Task: estimate the DFT-LDA result for NbSc$_2$KO$_6$ in R3 (remark: doubtful).
Answer: m$_e$* 3.03 m0

Q: What does mBJ give for AgCuGeS$_2$Te in Cm?
A: The m$_e$* is 0.20 m0.